DFT results

| Compound | Space group | System | Method | Remark | ²⁹Si Fermi contact term [MHz] | Anisotropic part b of the silicon-29 hyperfine interaction (where A∥ = a + 2b) [MHz] |
|---|---|---|---|---|---|---|
| 4H-SiC | P6_3mc | vacancy–hydrogen defect pair (Va_C–H_i), 4H polytype, charge 0, spin 1/2, on the quasi-cubic site of C, about Cs symmetry, nucleus: Si with 4 C at 1.88 to 1.90 Å, 3.14 Å from the atom with the most spin | DFT-HSE06 | the isotropic part lacks core polarization | -14.5 | -1.07 |